Calculated properties

With r²SCAN, we obtain for SrCa3Ni (space group P-1) an enthalpy of formation of 0.0 eV/atom.

Calculations on Fe2 Mo1 O9 Sr3 (space group C2/m) with r2SCAN+U yield an enthalpy of formation of -2.5 eV/atom.

With r²SCAN, we obtain for Ge1 Hf2 O8 Zr1 (space group I-42m) an enthalpy of formation of -3.3 eV/atom.

With r²SCAN, we obtain for MoMn2B4 (space group Immm) an enthalpy of formation of -0.4 eV/atom.

With r²SCAN, we obtain for La1 N3 V1 (space group P21/c) an enthalpy of formation of -1.2 eV/atom.

With r²SCAN, we obtain for Mg1 S1 Se1 Zn1 (space group P3m1) an enthalpy of formation of -1.2 eV/atom.

Calculations on corundum-type V2O3 (space group R-3c) with r²SCAN yield an enthalpy of formation of -2.7 eV/atom. Experiment gives it a formation enthalpy of -290 kcal/mol (298 K).

Calculations on Cu1 Mn2 S4 (space group Fd-3m) with r²SCAN yield an enthalpy of formation of -0.8 eV/atom.

With r2SCAN+U, we obtain for olivine-type LiNiPO4 an enthalpy of formation of -2.3 eV/atom.

Calculations on NaNbS2 (space group P63/mmc) with r²SCAN yield an enthalpy of formation of -1.4 eV/atom.

Calculations on ordered MgSe0.5S0.5 (space group R-3m) with r2SCANh yield an enthalpy of formation of -1.6 eV/atom.

With optB88-vdW, we obtain for alpha-SnS an enthalpy of formation of -0.6 eV/atom. Experimentally, it has a formation enthalpy of -100 kJ/mol (298 K).